Within PET-MAD (a learned potential), Rh Σ11(113) GB + P (interstitial, site 1) is found to have a segregation energy normalised per defect of -1.09 eV, an EGB of -1.03 J/m2 and a GB excess volume of 1.01 Å. the elementary silicon diffusion step across the O–C–O unit, with Si(IV) replaced by C, at the SiO2-on-Si(110) boundary (structural model B, around site 1, 123° and 124° Si–O–Si bridges) was studied in r²SCAN (VASP, relaxed, arrangements: 3), where its formation energy (reference: atom in c-Si) equals 2.03 eV and its site energy difference (final site minus initial site) equals -0.446 eV.